Relaxed structures from a DFT study of Be on Ga's site in GaN (P63mc)

They can include metastable forms, forms that only their symmetry keeps from distorting, and reference structures, such as a clean host or a free molecule. Many lattices were held, and may come from another functional. Learned potentials proposed many of the starting structures, and made any amorphous part.

A supercell with the defect (1 Be, 35 Ga and 36 N atoms, charge -1), relaxed in r2SCAN:
72
Lattice="-7.9599 2.7574 5.1846 7.9599 -2.7574 5.1846 4.7759 8.2721 5.1846" pbc="T T T"
N 0.005 1.834 1.928
Ga -1.584 0.928 2.592
Ga 1.595 0.919 2.583
N 6.368 -1.839 4.543
N 1.593 0.919 4.522
N 4.763 0.924 4.55
N -3.183 3.675 4.545
N 0 3.664 4.55
N -1.577 0.923 4.551
N 3.181 3.666 4.55
Ga 4.781 -0.919 5.183
Ga -3.176 1.838 5.186
Ga 0.028 1.822 5.237
Ga 3.158 1.823 5.237
Ga 6.363 1.83 5.186
Ga -1.594 4.586 5.187
Ga 1.589 4.592 5.185
Ga 4.771 4.595 5.186
Ga 3.187 7.355 5.184
N 4.781 -0.921 7.137
N -3.164 1.833 7.143
N 6.349 1.83 7.143
N -4.775 4.596 7.115
N -1.58 4.584 7.144
N 1.588 4.603 7.137
N 4.761 4.583 7.143
N 7.955 4.595 7.141
N -0.005 7.374 7.142
N 3.187 7.354 7.142
N 6.371 7.353 7.114
N 0.101 1.781 7.179
N 3.083 1.783 7.179
Ga -1.532 0.925 7.77
Be 1.593 0.922 7.782
Ga 4.716 0.925 7.771
Ga 7.949 0.907 7.776
Ga 0.023 3.626 7.771
Ga 3.158 3.628 7.771
Ga -3.187 3.679 7.775
Ga 6.36 3.67 7.777
Ga 9.555 3.68 7.778
Ga -4.772 6.431 7.776
Ga -1.587 6.432 7.775
Ga 1.587 6.441 7.776
Ga 4.784 6.431 7.776
Ga 7.963 6.443 7.776
Ga -0.031 9.242 7.771
N 1.593 0.92 9.612
N -0.002 3.678 9.73
N 3.183 3.681 9.731
N 6.368 3.674 9.734
N 9.549 3.679 9.733
N -1.593 6.432 9.733
N 1.591 6.437 9.732
N 4.788 6.439 9.735
N 7.952 6.444 9.734
N -3.184 9.189 9.731
N 0.006 9.194 9.73
Ga 0.036 1.817 10.323
Ga 3.15 1.818 10.325
Ga -1.59 10.15 10.324
Ga 1.589 4.593 10.368
Ga 4.772 4.597 10.372
Ga 7.955 4.605 10.372
Ga -0.004 7.361 10.368
Ga 3.189 7.354 10.369
Ga 6.369 7.383 10.421
N 1.586 4.594 12.327
N 4.781 4.609 12.329
N 3.183 7.35 12.321
N 6.369 7.468 12.363
Ga 4.812 6.479 12.956

A supercell with the defect (1 Be, 35 Ga and 36 N atoms, charge -1), relaxed in HSE06:
72
Lattice="-7.9599 2.7574 5.1846 7.9599 -2.7574 5.1846 4.7759 8.2721 5.1846" pbc="T T T"
N 0.005 1.834 1.929
Ga -1.585 0.928 2.591
Ga 1.595 0.919 2.582
N 6.368 -1.84 4.544
N 1.593 0.919 4.522
N -3.183 3.675 4.545
N -1.578 0.923 4.551
N 4.764 0.924 4.55
N 0 3.665 4.55
N 3.181 3.667 4.551
Ga 4.781 -0.919 5.182
Ga -3.176 1.838 5.185
Ga 0.028 1.822 5.236
Ga 3.157 1.823 5.236
Ga 6.363 1.831 5.185
Ga -1.594 4.586 5.186
Ga 1.589 4.592 5.185
Ga 4.77 4.595 5.185
Ga 3.187 7.355 5.183
N 4.781 -0.921 7.137
N -3.164 1.833 7.144
N 6.349 1.831 7.143
N -4.775 4.596 7.116
N -1.581 4.585 7.144
N 1.588 4.603 7.138
N 4.762 4.583 7.143
N 7.955 4.595 7.142
N -0.005 7.373 7.143
N 3.186 7.354 7.142
N 6.371 7.353 7.116
N 0.097 1.784 7.178
N 3.087 1.785 7.178
Ga -1.533 0.924 7.77
Be 1.593 0.922 7.782
Ga 4.716 0.924 7.77
Ga 7.949 0.907 7.775
Ga 0.023 3.627 7.771
Ga 3.157 3.628 7.771
Ga -3.186 3.679 7.774
Ga 6.36 3.67 7.777
Ga 9.555 3.68 7.777
Ga -4.772 6.431 7.775
Ga -1.587 6.432 7.775
Ga 1.587 6.44 7.776
Ga 4.784 6.431 7.775
Ga 7.963 6.442 7.775
Ga -0.03 9.242 7.771
N 1.593 0.919 9.618
N -0.002 3.679 9.731
N 3.183 3.681 9.732
N 6.368 3.674 9.734
N 9.549 3.679 9.734
N -1.593 6.433 9.733
N 1.591 6.437 9.733
N 4.787 6.439 9.735
N 7.953 6.443 9.735
N -3.185 9.189 9.732
N 0.006 9.194 9.731
Ga 0.035 1.817 10.322
Ga 3.151 1.818 10.323
Ga -1.59 10.149 10.323
Ga 1.589 4.593 10.368
Ga 4.772 4.597 10.371
Ga 7.955 4.605 10.372
Ga -0.004 7.361 10.368
Ga 3.189 7.354 10.368
Ga 6.369 7.383 10.42
N 1.586 4.594 12.328
N 4.781 4.609 12.329
N 3.183 7.35 12.321
N 6.369 7.463 12.362
Ga 4.811 6.479 12.955

A supercell with the defect (1 Be, 35 Ga and 36 N atoms, charge -1), relaxed in PBEsol:
72
Lattice="-7.9599 2.7574 5.1846 7.9599 -2.7574 5.1846 4.7759 8.2721 5.1846" pbc="T T T"
N 0.005 1.834 1.928
Ga -1.585 0.928 2.592
Ga 1.595 0.92 2.584
N 6.369 -1.84 4.543
N 1.593 0.919 4.523
N 4.763 0.924 4.55
N -3.184 3.675 4.544
N 0 3.664 4.55
N -1.577 0.924 4.551
N 3.181 3.666 4.55
Ga 4.781 -0.92 5.183
Ga -3.177 1.838 5.185
Ga 0.027 1.822 5.238
Ga 3.157 1.823 5.238
Ga 6.363 1.83 5.186
Ga -1.595 4.586 5.187
Ga 1.588 4.592 5.185
Ga 4.77 4.595 5.186
Ga 3.187 7.354 5.184
N 4.78 -0.92 7.136
N -3.164 1.833 7.143
N 6.349 1.83 7.142
N -4.775 4.596 7.115
N -1.58 4.584 7.143
N 1.588 4.603 7.137
N 4.761 4.583 7.143
N 7.956 4.595 7.141
N -0.005 7.374 7.142
N 3.187 7.354 7.142
N 6.372 7.353 7.115
N 0.103 1.781 7.179
N 3.082 1.782 7.18
Ga -1.532 0.925 7.77
Be 1.594 0.923 7.783
Ga 4.716 0.925 7.77
Ga 7.949 0.907 7.776
Ga 0.022 3.626 7.771
Ga 3.158 3.628 7.771
Ga -3.186 3.679 7.775
Ga 6.36 3.671 7.777
Ga 9.556 3.68 7.778
Ga -4.772 6.431 7.776
Ga -1.587 6.432 7.776
Ga 1.587 6.44 7.776
Ga 4.785 6.431 7.776
Ga 7.964 6.443 7.776
Ga -0.031 9.242 7.771
N 1.593 0.92 9.61
N -0.003 3.678 9.73
N 3.183 3.68 9.731
N 6.368 3.674 9.734
N 9.549 3.679 9.733
N -1.593 6.433 9.732
N 1.591 6.437 9.732
N 4.788 6.44 9.735
N 7.952 6.444 9.734
N -3.184 9.189 9.731
N 0.006 9.194 9.73
Ga 0.036 1.816 10.324
Ga 3.149 1.818 10.325
Ga -1.59 10.15 10.325
Ga 1.588 4.592 10.368
Ga 4.772 4.597 10.372
Ga 7.955 4.605 10.373
Ga -0.004 7.361 10.368
Ga 3.188 7.353 10.369
Ga 6.369 7.383 10.422
N 1.586 4.594 12.327
N 4.781 4.609 12.329
N 3.183 7.35 12.321
N 6.369 7.47 12.364
Ga 4.813 6.479 12.956

A supercell with the defect (1 Be, 35 Ga and 36 N atoms, charge -1), relaxed in RPBE:
72
Lattice="-7.9599 2.7574 5.1846 7.9599 -2.7574 5.1846 4.7759 8.2721 5.1846" pbc="T T T"
N 0.006 1.833 1.924
Ga -1.583 0.929 2.592
Ga 1.595 0.919 2.582
N 6.368 -1.84 4.543
N 1.593 0.919 4.519
N -3.184 3.675 4.544
N -1.575 0.925 4.551
N 4.761 0.926 4.55
N -0.001 3.662 4.55
N 3.181 3.664 4.551
Ga 4.781 -0.919 5.182
Ga -3.176 1.838 5.185
Ga 0.03 1.821 5.242
Ga 3.155 1.822 5.242
Ga 6.362 1.83 5.186
Ga -1.595 4.585 5.187
Ga 1.588 4.592 5.185
Ga 4.77 4.594 5.186
Ga 3.188 7.354 5.184
N 4.781 -0.921 7.137
N -3.16 1.833 7.144
N 6.345 1.829 7.143
N -4.775 4.596 7.111
N -1.578 4.582 7.144
N 1.587 4.604 7.137
N 4.759 4.58 7.143
N 7.955 4.596 7.142
N -0.006 7.378 7.143
N 3.187 7.354 7.143
N 6.372 7.353 7.111
N 0.118 1.772 7.185
N 3.067 1.774 7.185
Ga -1.527 0.925 7.769
Be 1.594 0.923 7.783
Ga 4.711 0.925 7.77
Ga 7.947 0.905 7.776
Ga 0.024 3.622 7.771
Ga 3.155 3.625 7.771
Ga -3.187 3.679 7.775
Ga 6.359 3.67 7.778
Ga 9.556 3.68 7.778
Ga -4.772 6.431 7.776
Ga -1.586 6.431 7.776
Ga 1.586 6.442 7.776
Ga 4.786 6.43 7.776
Ga 7.965 6.444 7.776
Ga -0.033 9.246 7.771
N 1.593 0.92 9.593
N -0.003 3.678 9.73
N 3.183 3.681 9.731
N 6.368 3.673 9.735
N 9.548 3.679 9.734
N -1.593 6.432 9.733
N 1.591 6.437 9.733
N 4.791 6.44 9.735
N 7.951 6.445 9.735
N -3.184 9.189 9.731
N 0.006 9.194 9.731
Ga 0.038 1.815 10.32
Ga 3.147 1.817 10.321
Ga -1.59 10.153 10.321
Ga 1.588 4.593 10.369
Ga 4.772 4.597 10.372
Ga 7.955 4.606 10.373
Ga -0.004 7.361 10.369
Ga 3.189 7.353 10.368
Ga 6.369 7.385 10.426
N 1.584 4.593 12.328
N 4.782 4.611 12.33
N 3.183 7.349 12.321
N 6.369 7.487 12.37
Ga 4.815 6.482 12.955
